Simulation summary

Calculations on Cr₂CoSeS₃ (Imm2) with r2SCAN yield a root-mean-square displacement of Co along one axis at 298 K of 0.081 angstrom, a root-mean-square displacement of Cr along one axis at 298 K of 0.074 angstrom, a root-mean-square displacement of Se along one axis at 298 K of 0.077 angstrom and a root-mean-square displacement of S along one axis at 298 K of 0.078 angstrom. With r2SCAN+SOC, we obtain for mercury cadmium oxide (HgCd₅O₆) (C2/m) (remark: The undoped crystal's own electrons and holes change the coefficient by 10 μV/K or more up to 10²¹ per cm³ at 300 K, up to 10²¹ at 600 K and up to 10²¹ at 900 K, and the second set's often at heavier doping and lower temperature too. Those values hang on the overlap, and on giving electrons and holes the same relaxation time. r2SCAN can close a real gap) a σ3/τ (undoped, 300 K) of 12 ×10¹⁸ per Ω m s, a σ3/τ (undoped, 600 K) of 18 ×10¹⁸ per Ω m s and a σ3/τ (undoped, 900 K) of 23 ×10¹⁸ per Ω m s. With r2SCAN+rVV10 and r2SCAN, we obtain for calcium niobium fluoride (CaNb₂F₁₂) (C2) a C44 of 8.3 GPa, a C55 of 15.6 GPa, a C66 of 9.9 GPa, a C15 of 4.2 GPa, a C25 of -4.2 GPa and a C35 of 0.3 GPa. With r2SCAN, we obtain for KLaSi(CN2)4 (P21212) (remark: signs depend on the cell's orientation) a r41^ion of 0.64 pm/V, a r52^ion of 0.42 pm/V and a r63^ion of 0.42 pm/V. Calculations on strontium manganese titanium oxide (Sr₃Mn₂TiO₉) (P3̄m1) (evaluated at temperature T = 300 K) with r2SCAN+U yield a κL,a of 8.2 W/(m·K), a lattice contribution to the b-axis thermal conductivity of 8.2 W/(m·K) and a κL along c of 7.7 W/(m·K). With r2SCAN and r2SCAN+rVV10, we obtain for C₆H₆Li₂O₆ (C2/m) an ε(0) of 5.9. Calculations on holes in La2MgPtO6 (R-3) with HSE06+SOC yield a Seebeck coefficient at 600 K and a carrier concentration of 1e+18 cm⁻³ of 782 μV/K, a Seebeck coefficient at 600 K and a carrier concentration of 1e+19 cm⁻³ of 583 μV/K, a Seebeck coefficient at 600 K and a carrier concentration of 1e+20 cm⁻³ of 385 μV/K and a Seebeck coefficient at 600 K and a carrier concentration of 1e+21 cm⁻³ of 189 μV/K. Calculations on n-type carriers in silver telluride (Ag₂Te) (P2₁2₁2₁) with r2SCAN+SOC (remark: The undoped crystal's own electrons and holes change the coefficient by 10 μV/K or more up to 10¹⁹ per cm³ at 300 K, up to 10¹⁹ at 600 K and up to 10²⁰ at 900 K, and the second set's often at heavier doping and lower temperature too. Those values, of which some even have their sign reversed, hang on the overlap, and on giving electrons and holes the same relaxation time. r2SCAN can close a real gap. HSE06 gives these bands no gap) yield a Seebeck coefficient at 600 K and a carrier concentration of 1e+18 cm⁻³ of -7 μV/K, a Seebeck coefficient at 600 K and a carrier concentration of 1e+19 cm⁻³ of -17 μV/K and a Seebeck coefficient at 600 K and a carrier concentration of 1e+20 cm⁻³ of -52 μV/K.